First-principles data

Q: What does DFT (PBEsol) give for the point defect Ni_Cu in YCuW₂O₈ (P2/c) (1/4 substitution)?
A: The net spin magnetic moment per cell is 1 μB and the maximum spin magnetic moment on a single atom is 0.920 μB.

Q: What does DFT-LDA give for the point defect Si_Ga in TlGaF₆ (R3̄) (1/4 substitution) (remark: doubtful)?
A: The net spin magnetic moment per cell is 0.000 μB and the maximum spin magnetic moment on a single atom is 0.000 μB.

Q: What does mTASK give for Mg substituting for Ag in KAgSiF6 (P312) (1 in 6)?
A: The net spin magnetic moment per cell is 1 μB.

Q: What does DFT (PBEsol) give for the point defect Ta_Cd in Cu₂CdSiSe₄ (Pmn2₁) (1/4 substitution)?
A: The net spin magnetic moment per cell is 0.925 μB and the maximum spin magnetic moment on a single atom is 0.442 μB.